low quartz (silica), substitutional C on the O site, charge -1, spin 1/2, about C1 symmetry, nucleus: O with 2 Si at 1.59 to 1.64 Å, 2.81 Å from the atom with the most spin by DD-PBE0 on HSE06 geometries → isotropic ¹⁷O hyperfine coupling a -5.59 MHz, axial ¹⁷O hyperfine coupling b (A∥ = a + 2b) -1.11 MHz, quadrupole coupling eQVzz/h of ¹⁷O -5.32 MHz, net spin on the atom (in its Voronoi cell) 0.006 electrons
α-Al2O3 (R-3c), Sn on Al's site, charge 0, spin 1/2, about C3 symmetry, nucleus: O with 4 Al at 1.82 to 2.00 Å, 4.21 Å from the atom with the most spin, mean of 3 alike by PBEsol on HSE06 geometries (remark: this charge is never the stable one) → isotropic ¹⁷O hyperfine coupling a -9.19 MHz, axial ¹⁷O hyperfine coupling b (A∥ = a + 2b) -1.03 MHz, net spin on the atom (in its Voronoi cell) 0.007 electrons
IGZO (#10), N interstitial, Ga and Zn ordered in rows, charge +1, spin 1, about Cs symmetry, nucleus: O with 1 N at 1.24 Å, 1 Ga at 2.11 Å and 1 In at 2.31 Å, 1.24 Å from the atom with the most spin by PBEsol on HSE06 geometries (remark: this charge is never the stable one) → isotropic ¹⁷O hyperfine coupling a -8.73 MHz, axial ¹⁷O hyperfine coupling b (A∥ = a + 2b) 23.6 MHz, quadrupole coupling eQVzz/h of ¹⁷O -6.32 MHz, net spin on the atom (in its Voronoi cell) 0.533 electrons
wurtzite zinc oxide, substitutional Cr on the Zn site, charge +2, spin 1, about C3v symmetry, nucleus: O with 1 Cr at 1.78 Å and 3 Zn at 2.11 to 2.13 Å, 1.78 Å from the atom with the most spin, mean of 3 alike by DFT-HSE06 → isotropic ¹⁷O hyperfine coupling a 1.14 MHz, axial ¹⁷O hyperfine coupling b (A∥ = a + 2b) 4.38 MHz, quadrupole coupling eQVzz/h of ¹⁷O -2.29 MHz, field-gradient asymmetry η 0.25, net spin on the atom (in its Voronoi cell) 0.017 electrons
monoclinic hafnium oxide (#14), W interstitial, charge +1, spin 1/2, about C1 symmetry, nucleus: O with 4 Hf at 2.13 to 2.35 Å, 2.85 Å from the atom with the most spin by r2SCAN on HSE06 geometries (remark: in a test radical the isotropic part was over 25% off the all-electron value) → isotropic ¹⁷O hyperfine coupling a -32.9 MHz, axial ¹⁷O hyperfine coupling b (A∥ = a + 2b) -6.78 MHz
cubic yttrium oxide, interstitial O, charge +1, spin 1/2, about C1 symmetry, nucleus: O with 4 Y at 2.25 to 2.32 Å, 2.75 Å from the atom with the most spin by DD-PBE0 on HSE06 geometries → isotropic ¹⁷O hyperfine coupling a -0.99 MHz, axial ¹⁷O hyperfine coupling b (A∥ = a + 2b) -3.44 MHz, quadrupole coupling eQVzz/h of ¹⁷O -0.82 MHz, net spin on the atom (in its Voronoi cell) 0.018 electrons
monoclinic zirconia, substitutional As on the Zr site, charge -2, spin 1/2, about C1 symmetry, nucleus: O with 3 Zr at 2.05 to 2.16 Å, 2.42 Å from the atom with the most spin by DD-PBE0 on HSE06 geometries (remark: this charge is never the stable one) → isotropic ¹⁷O hyperfine coupling a -24.4 MHz, axial ¹⁷O hyperfine coupling b (A∥ = a + 2b) -4.65 MHz, net spin on the atom (in its Voronoi cell) 0.042 electrons
rutile TiO2 (P42/mnm), vacancy of Ti, charge 0, spin 1, about C1 symmetry, nucleus: O with 2 Ti at 1.79 to 1.81 Å, 2.45 Å from the atom with the most spin by PBEsol on HSE06 geometries (remark: the state is in doubt) → isotropic ¹⁷O hyperfine coupling a -2.97 MHz, axial ¹⁷O hyperfine coupling b (A∥ = a + 2b) -3.12 MHz, quadrupole coupling eQVzz/h of ¹⁷O 0.35 MHz, net spin on the atom (in its Voronoi cell) 0.037 electrons
monoclinic gallium oxide, substitutional Fe on the Ga site, charge 0, spin 5/2, on the Ga site with 6 O at a mean 2.00 Å, about Cs symmetry, nucleus: O with 3 Ga at 1.86 to 2.07 Å and 1 Fe at 2.05 Å, 2.05 Å from the atom with the most spin by DFT-HSE06 → isotropic ¹⁷O hyperfine coupling a -9.96 MHz, axial ¹⁷O hyperfine coupling b (A∥ = a + 2b) -2.92 MHz, quadrupole coupling eQVzz/h of ¹⁷O -2.70 MHz, field-gradient asymmetry η 0.35, net spin on the atom (in its Voronoi cell) 0.086 electrons, net s spin on the atom (in its PAW sphere) 0.006 electrons
bixbyite indium oxide, complex of substitutional Mg on the In site and a vacant In site, charge -1, spin 1/2, on the In site with 6 O at a mean 2.18 Å and the In site with 6 O at a mean 2.19 Å, about C1 symmetry, nucleus: O with 4 In at 2.16 to 2.26 Å, 3.61 Å from the atom with the most spin by DFT-HSE06 → isotropic ¹⁷O hyperfine coupling a -5.20 MHz, axial ¹⁷O hyperfine coupling b (A∥ = a + 2b) -3.01 MHz, quadrupole coupling eQVzz/h of ¹⁷O -1.28 MHz, field-gradient asymmetry η 0.44, net spin on the atom (in its Voronoi cell) 0.016 electrons, net s spin on the atom (in its PAW sphere) 0.001 electrons
HZO (#7), hafnium–oxygen divacancy, polar orthorhombic phase, Hf and Zr in alternate (001) planes, charge -1, spin 1/2, on the O site with 2 Hf and 1 Zr at a mean 2.11 Å, about C1 symmetry, nucleus: O with 2 Hf at 2.06 to 2.13 Å, 1 O at 2.22 Å and 1 Zr at 2.23 Å, 2.22 Å from the atom with the most spin by r2SCAN on HSE06 geometries (remark: this charge is never the stable one; in a test radical the isotropic part was over 25% off the all-electron value) → isotropic ¹⁷O hyperfine coupling a -68.1 MHz, axial ¹⁷O hyperfine coupling b (A∥ = a + 2b) -49.9 MHz
hafnium silicate (#141), substitutional N on the O site, charge +3, spin 1, about C1 symmetry, nucleus: O with 1 Si at 1.63 Å and 2 Hf at 2.14 to 2.26 Å, 2.5 Å from the atom with the most spin by DFT-HSE06 (remark: this charge is never the stable one; a lower, rearranged state exists) → isotropic ¹⁷O hyperfine coupling a -9.04 MHz, axial ¹⁷O hyperfine coupling b (A∥ = a + 2b) -4.96 MHz, quadrupole coupling eQVzz/h of ¹⁷O -2.67 MHz, field-gradient asymmetry η 0.77, net spin on the atom (in its Voronoi cell) 0.053 electrons, net s spin on the atom (in its PAW sphere) 0.002 electrons
Si2N2O (Cmc21), Al on Si's site next to interstitial H, charge -1, spin 1/2, about C1 symmetry, nucleus: O with 2 Si at 1.61 to 1.63 Å, 2.46 Å from the atom with the most spin by DFT-HSE06 (remark: this charge is never the stable one) → isotropic ¹⁷O hyperfine coupling a -15.4 MHz, axial ¹⁷O hyperfine coupling b (A∥ = a + 2b) -3.51 MHz, quadrupole coupling eQVzz/h of ¹⁷O -5.39 MHz, field-gradient asymmetry η 0.01, net spin on the atom (in its Voronoi cell) 0.020 electrons, net s spin on the atom (in its PAW sphere) 0.002 electrons